First-principles data

## MnCo2(001) in Cmcm, orthorhombic, 7.8 Å thick
vdW-DF2 results
remark: doubtful: it includes the strain energy of another functional's geometry
surface energy: 2.03 J/m2

## ordered InP0.5Sb0.5(010) in Cm, monoclinic, 4.4 Å thick
hybrid DFT (HSE06) results
computed smallest direct gap: 2.253 eV